Computed values

* ReRh₂ (Cmcm), +2% (010) biaxial strain, out-of-plane dimension fixed: HSE06 near-Fermi-level density of states (DOS, window half-width ≈ 0.2 eV) 0.480 states/eV per atom, strain energy per atom 27.36 meV per atom, direction-averaged in-plane stress σip (positive for tension) 15.24 GPa